Computed values

We ran HSE06 on the (100) surface of V4Al3 (space group I4/mmm) (6.2 Å film) and found that its theoretical band gap is 0.00 eV.
We ran r2SCAN on Cd2Ge2PAs3 (space group C2) and found that its theoretical band gap is 0.35 eV.
When a (101) slab of Rh<sub>5</sub>W<sub>4</sub>Zn (space group P4/mmm) (10.9 Å thick) is calculated with AM05, the theoretical band gap is 0.00 eV.
When a (110) slab of Ag<sub>2</sub>Br<sub>4</sub>Pb (space group C2/m) (12.7 Å thick) is calculated with HISS, the theoretical band gap is 3.83 eV.